Q: What does r2SCAN meta-GGA give for orthorhombic SrGa₂S₄ [#66]?
A: The bulk modulus is 39 GPa.

Task: estimate the r²SCANh result for trigonal Ga₂Al₄O₉ [#165].
Answer: volume 8.8 Å³ per atom

Task: estimate the r²SCAN+rVV10 result for the (110) surface plane of orthorhombic ZnSiAsP [#24].
Answer: surface energy 1.01 J/m²

Task: estimate the HSE06+D3 result for LaWN3 [R3c].
Answer: volume 12.4 Å³ per atom

Q: What does r2SCAN meta-GGA give for Ca2Pd4As3 [I-4m2]?
A: The magnetic moment is 0.00 μB per atom.

Task: estimate the r2SCAN meta-GGA result for rhombohedral LiMg₃Cu₈ [#160].
Answer: lowest plasma frequency of any direction 5.43 eV, highest plasma frequency of any direction 6.14 eV, plasma frequency along a 5.43 eV, plasma frequency along b 5.43 eV, plasma frequency along c 6.14 eV and root-mean-square Fermi velocity 7.17 10⁵ m/s

Q: What does r2SCAN meta-GGA give for rhombohedral LiCu₆ [#148]?
A: The resistivity at 300 K of a square wire 8 nm wide in r2SCAN, with any correction for spin-orbit coupling is 12.6 μΩ cm, the Drude lifetime of the electrons at 300 K is 27.1 fs, the phonon-limited resistivity at 77 K by Ziman's formula in r2SCAN, with any correction for spin-orbit coupling is 0.44 μΩ cm, the plasma energy in r2SCAN is 7.63 eV, the rise of the phonon-limited resistivity with temperature at 300 K in r2SCAN, with any correction for spin-orbit coupling is 0.374 % per K and the ratio of the highest to the lowest resistivity by direction in r2SCAN, with any correction for spin-orbit coupling is 1.04.

Q: What does r2SCAN meta-GGA give for monoclinic ZnNi₂O₃(O₂) [#12]?
A: The transmittance of daylight through a film 10 nm thick is 64 %, the plasmonic quality −ε1/ε2 at 633 nm is 0.00, the reflectance at 633 nm is 25 %, the contrast of the reflectance between polarisations at 633 nm is 22 points, the mean ε2 of the transitions between bands from 800 to 2500 nm is 9.8 and the mean absorption of a small sphere in water from 700 to 1350 nm is 8.8 μm² per μm³.